Computed values

crystal; symmetry; case; method; remark; result
2H-Si0.5Ge0.5; -; under uniaxial strain of +2% in the [1-100] direction, other dimensions fixed; DFT (LDA); -; "strain energy Es 4.474 meV/atom; uniaxial tensile stress (negative in compression) 3.433 GPa"
NiFeP2Br2; #6; -2.4% biaxial strain parallel to (001); PET-OMat-S (machine-learned potential); doubtful: it relaxed to a cell whose proportions differ from the given one's by over 8%; "strain energy Es 5.879 meV/atom; mean in-plane stress σ∥ (positive = tensile) -2.252 GPa"
CoNi3Si4; Pm; +1% uniaxial strain along [010]; DFT-PBE; doubtful; strain energy Es 0.095 meV/atom
CoFe5Mn; #8; +1.5% (100) biaxial strain, out-of-plane dimension fixed; MEAM (force field); -; "strain energy Es 6.741 meV/atom; mean in-plane stress σ∥ (positive = tensile) 5.902 GPa"
tetragonal SnK2Cl6; -; -1.5% uniaxial deformation along [001]; DFT-PBE; -; "strain energy Es 0.280 meV/atom; uniaxial tensile stress (negative in compression) -0.164 GPa"
Sn8AuNi; #21; +1% biaxial strain parallel to (001); DFT-PBE; doubtful; strain energy Es 1.733 meV/atom
SnRu2Sr3O9; #123; +2% biaxial strain parallel to (110); MACE-MPA-0 (machine-learned potential); -; "strain energy Es 8.115 meV/atom; mean in-plane stress σ∥ (positive = tensile) 4.874 GPa"
CaB6; Pm-3m; +1.6% biaxial strain in the (110) plane; DFT-PBE; -; "strain energy Es 4.314 meV/atom; mean in-plane stress σ∥ (positive = tensile) 4.362 GPa"
AlInPAs; #160; -2% biaxial strain parallel to (10-10); GFN1-xTB (tight binding); -; "strain energy Es 3.050 meV/atom; mean in-plane stress σ∥ (positive = tensile) -1.054 GPa"
Ca3AsSb; #25; -1% biaxial strain parallel to (001); DFT-PBE; -; "strain energy Es 1.515 meV/atom; mean in-plane stress σ∥ (positive = tensile) -0.633 GPa"
ZnMgNa2As2; #115; +1% biaxial strain parallel to (001); DFT-PBEsol; -; "strain energy Es 0.772 meV/atom; mean in-plane stress σ∥ (positive = tensile) 0.819 GPa"
monoclinic InGaO3; C2/m; +0.8% biaxial strain in the (001) plane; DFT-PBEsol; -; "strain energy Es 1.180 meV/atom; mean in-plane stress σ∥ (positive = tensile) 2.164 GPa"